TPSS run on InB5Al2N8 [I-4m2] finished: calculated widest gap near the Fermi level = 3.185 eV, calculated gap between filled and empty levels = 3.185 eV